Calculated properties

With r2SCAN+rVV10, we obtain for Se8Ta3V (R-3m) a V/N of 22.6 A^3/atom.
With r2SCAN+rVV10, we obtain for Br6Na2TlY (R3) a V/N of 32.3 A^3/atom.
With r2SCAN+rVV10, we obtain for C2PN3Cl4 (Cmcm) a V/N of 19.0 A^3/atom.
Calculations on PSe3Te3Y8 (R-3m) with r2SCAN+rVV10 yield a V/N of 27.3 A^3/atom.